{"formula": "ordered Mg0.25Zn0.75Se", "sg": "P-43m, cubic", "case": "point defect As_Mg, ordered alloy", "xc": "HSE06", "full width at half maximum of the emission band at 300 K for hole capture at charge 0 [eV]": 0.54}
{"formula": "Mg3CdTe4", "sg": "P-43m", "case": "Sc on Cd's site, an ordered alloy", "xc": "DD-RSH-CAM", "remark": "this method missed its lab check on levels", "full width at half maximum of the emission band at 300 K for hole capture at charge 0 [eV]": 0.33}
{"formula": "B-niobium pentoxide", "sg": "C2/c, monoclinic", "case": "point defect Ba_Nb", "xc": "HSE06", "emission linewidth at 300 K for electron capture by the 0 charge state [eV]": 0.82}
{"formula": "sphalerite (zinc sulfide)", "case": "point defect Hf_Zn", "xc": "HSE06", "full width at half maximum of the emission band at 300 K for hole capture at charge +1 [eV]": 0.34}
{"formula": "orthorhombic antimony trisulfide", "case": "point defect Au_Sb, 4c site, 6-fold coordinated by sulfur, average site–S distance 2.84 Å", "xc": "DD-RSH-CAM", "remark": "a charge may not be stable", "emission linewidth at 300 K for electron capture by the -1 charge state [eV]": 0.43}
{"formula": "ordered Ga0.125Al0.875N", "sg": "Cm, monoclinic", "case": "point defect Nb_Al, chemically ordered alloy, 4b site, 4 N neighbors, mean bond length 1.89 Å", "xc": "HSE06", "full width at half maximum of the emission band at 300 K for hole capture at charge +1 [eV]": 0.64}
{"formula": "Ga3AlP4", "sg": "P-43m", "case": "Na on Ga's site, an ordered alloy", "xc": "HSE06", "emission linewidth at 300 K for electron capture by the -1 charge state [eV]": 0.31}